First-principles data

gaseous SiH2(NSi2H6)⁻, singlet, anion of: (disilylamido)dihydridosilicon / ωB97X-D3(BJ) / central-atom Hirshfeld charge q(Si): -0.17 e / Hirshfeld charge per terminal H on the central Si atom: -0.15 e / Hirshfeld charge on the disilylamido ligand: -0.54 e
InGaZnO4 with an amorphous structure, In atom (neighbours O at 2.03, 2.13, 2.15, 2.15 and 2.17 Å; nearest metal Ga at 2.93 Å; 2.33 Å from the defect) at an O vacancy (charge +1; the missing O was bonded to 3 In and 1 Ga; nearest metals In at 2.1 Å, In at 2.2 Å, In at 2.3 Å, Ga at 2.3 Å and Ga at 3.3 Å) / LAK on r²SCAN geometries (remark: not checked against measurements; a learned potential made the glass; it may ionize in a larger cell; the isotropic part lacks core polarization; this form is never the stable one in HSE06) / isotropic hyperfine parameter a for In-115: 200 MHz / smallest-magnitude eigenvalue of the In-115 hyperfine matrix: 192 MHz / ¹¹⁵In hyperfine interaction along the principal axis of second-strongest coupling: 193 MHz / principal hyperfine parameter Aii of ¹¹⁵In (largest in magnitude): 214 MHz
gas-phase dissociation Pd(allyl)2⁻ → Pd(allyl) + allyl⁻ / ωB97M-V//ωB97X-D3(BJ) (remark: not checked against measurements; the ion is at best metastable) / dissociation energy at 0 K: 2.32 eV
the gas-phase dissociative ionization e⁻ + FeH(CO) → Fe(CO)⁺ + H + 2 e⁻ / PBE0-D3(BJ)//ωB97X-D3(BJ) (remark: not checked against measurements) / reaction threshold energy from thermochemistry at 0 K: 9.76 eV
baddeleyite (ZrO2), V_O, charge -1, spin 1/2, on the O site with 4 Zr at a mean 2.21 Å, about C1 symmetry, nucleus: Zr with 6 O at 2.03 to 2.32 Å, 3.31 Å from the atom with the most spin / HSE06 (remark: hardly checked against measurements for such a metal; the orbital term is left out, and may be large; the isotropic part lacks core polarization) / anisotropic component (A∥ − A_iso)/2 of the ⁹¹Zr hyperfine tensor: 3.50 MHz
clean Si(001)-(2×1) surface, band of the Ge-H stretch of GeH bonded to three Si (one mode per cell) at the reacting site after the step AsH3(g) → AsH2* + H* (at the two atoms of one dimer (bare Si and bare Ge)), 2.4 nm² surface cell / rev-vdW-DF2 (remark: the product may have lower forms) / harmonic frequency: 1984 1/cm
homogeneous gas reaction Al(CH3)2Cl + CH3 → Al(CH3)2 + CH3Cl (abstraction route) / CCSD(T)//ωB97X-D3(BJ) (remark: the same calculation in ωB97M-V missed its lab check on activation energies; the saddle lies below the separated products) / enthalpy of activation at 298 K (doublet pathway, from separated reactants): 159.9 kJ mol⁻¹
amorphous In-Ga oxide (In:Ga = 3:1), O atom (of a hydroxyl; neighbours In at 2.08 Å (which has 6 O), In at 2.17 Å (6 O), In at 2.18 Å (6 O); H at 1.058 Å; 1.06 Å from the defect) at interstitial H (charge -1; as a hydroxyl; nearest metals Ga at 2.5 Å, Ga at 2.5 Å, In at 2.5 Å, In at 2.6 Å and In at 2.7 Å) / HSE06 on r²SCAN geometries (remark: such values missed their lab check; a learned potential made the glass; metals trap two of the electrons, and in HSE06 such forms are almost never as stable as charge +1; the sign means little, as η is near 1) / ¹⁷O quadrupolar coupling constant C_Q: 1.40 MHz / asymmetry ηQ of the quadrupole coupling tensor: 0.52